Computed values

Task: estimate the r²SCAN result for an O atom (bonded to 1 In and 2 Ga at 1.83 to 2.15 Å) in a-InGaZnO4 (low density, 4.75 g/cc) (undefected host, quenched structure no. 8) (remark: such values missed their lab check; a learned potential made the glass).
Answer: ¹⁷O quadrupolar coupling constant C_Q 4.89 MHz and EFG asymmetry parameter η 0.54

Task: estimate the HSE06-D3(BJ)//r2SCAN+rVV10 result for the etch step (*O)3Si(CH3) + HF(g) → (*O)3SiF + CH4(g) (HF replacing CH3) on SiO2(101) surface in the α-cristobalite phase with a silanol number of 4.9 OH/nm² (single silanols) (supercell cross-section 1.63 nm²).
Answer: E_LUMO − E_vac of the slab (after the step, any gaseous product desorbed) -1.44 eV